First-principles data

We ran r2SCAN+U on Cu2CoSiO5 (C2/m) and found that its largest atomic moment is 2.60 μB, its magnetisation is 0.00 T and its lead of parallel spins over the best other order is -10 meV per magnetic atom.